Calculated properties

compound  symmetry  system  measured  theory  remark  result
Ba3ZrHf2O9  P4/mmm  Bi substituting for Hf, 1 in 4  -  AM05  doubtful: it includes the strain energy of another functional's geometry  energy of substitution 8.5 eV
ordered Sn0.5Si0.5O2  Cmmm  B_Si center, 1 out of 4  -  PBE  -  length of lattice vector a 6.292 angstrom; b-axis lattice constant 6.517 angstrom; unit cell dimension c 3.097 angstrom; average nearest-neighbor distance at the 6-coordinate dopant site 1.949 angstrom; lattice volume change on a per-atom basis 3.543 %
CoFe  R-3m  (10-10) surface, 4.3 Å film  -  MEAM (force field)  -  surface formation energy 2.3 J m-2
WMoO6  P4cc  Nb substituting for W, 1 in 4  -  PBE  doubtful  total magnetization of the cell 0.392 μ_B; maximum local spin moment 0.065 μ_B
ordered MoS0.25Se1.75  Cm  -  -  r²SCAN+D3(BJ)  -  length of lattice vector a 11.39 angstrom; b-axis lattice constant 6.575 angstrom; unit cell dimension c 6.729 angstrom; mass density 6.653 g/cc; mean distance to the closest neighbouring atom 2.483 angstrom; angle between the a and c axes of the conventional cell 106.3 degrees
hcp Pd (10-10)  P63/mmc  9.4 Å thick layer  Pd (Fm-3m): work function = 5.12 eV (given as minus the chemical potential of the bulk metal)  PBE  doubtful: the cells may differ in a second way, such as a distortion that only some of them made, so their differences needn't come from the stated change  work function 5.1 eV
intermetallic SnCu  -  (10-10) thin film, ≈7 Å thick, Sn → Al substitution at the outermost Sn sites  -  RPBE  -  electronic density of states near the Fermi level (within about 0.2 eV) 0.435 states/eV per atom
ScRh3B  Pm-3m  neutral Sc-on-Rh antisite, 40-atom cell, from the pure elements  -  PBEsol  doubtful: it includes the strain energy of another functional's geometry  E_f 0.2 eV
ordered Sn0.25Si0.75C  Cm  -  -  PET-MAD-S 1.6 (machine-learned potential)  -  formation energy per atom 0.8 eV/atom
gallium aluminum sulfide (GaAlS3)  C2/m  (001) slab, 13.8 Å thick layer  -  PBE  -  IP 6.5 eV
aluminum indium nitride (Al2InN3)  Cmc21  Al_In^{0} center, 48-atom supercell  -  LDA  -  computed widest DOS gap near the Fermi level E_F 2.201 eV; computed E_gap (HOMO-LUMO) 2.201 eV
marshite (CuI)  -  (110) slab, 4.2 Å thick layer  CuI (F-43m): ionisation energy = 6 eV (photoemission threshold)  HSE06+D3(BJ)  -  IP 5.5 eV
platinum nickel palladium silicide (Pt6NiPdSi8)  Pm  -  -  revPBE  -  computed bandgap 0.0 eV
Ta8BC3  P422  -  -  PBEsol  -  formation energy per atom -0.3 eV/atom
ordered InP0.5As0.5  I-42d  -  -  MACE-MPA-0 (machine-learned potential)  -  V/N 28 Å3/atom
ruthenium iridium oxide (RuIrO4)  P-421m  (100) slab, 6.7 Å thick layer  -  LDA  -  electronic density of states near the Fermi level (within about 0.2 eV) 0.780 states/eV per atom
CuAu-I ordered In0.5Ga0.5As  P-4m2  Va_Ga^{0} center, 32 atoms per supercell, pure elements as reference  -  MACE-MPA-0 (machine-learned potential)  -  E_f 2.0 eV
indium aluminum nitride (In2AlN3)  Cmc21  -  -  PBE0@PBE  -  computed widest DOS gap near the Fermi level E_F 2.657 eV; computed E_gap (HOMO-LUMO) 2.657 eV
Bi2O2Se (101)  I4/mmm  3.7 Å thick layer  Bi2O2Se (I4/mmm): ionisation energy = 5.1 eV (n-type, valence band level)  PBEsol  -  IP 5.1 eV
In2GaAs2Sb  Imm2  -  -  PBEsol  -  V/N 28 Å3/atom
lithium palladium oxide (Li2PdO2)  Immm  N_O center, dopant: N, 10%  -  LDA  doubtful  computed widest DOS gap near the Fermi level E_F 0.396 eV
RhNiAl2  P4/mmm  neutral Ni-on-Rh antisite, 32-atom cell, from the pure elements  -  PBEsol  -  E_f 0.9 eV
cubic Ba2YTaO6 (110)  -  6.0 Å thick layer  -  PBEsol  -  surface formation energy 1.3 J m-2
ordered Hf0.5ZrTi0.5S3O  C2  -  -  MACE-MPA-0+D3(BJ) (machine-learned potential)  -  max. Γ phonon freq. (computed cell) 591.9 cm⁻¹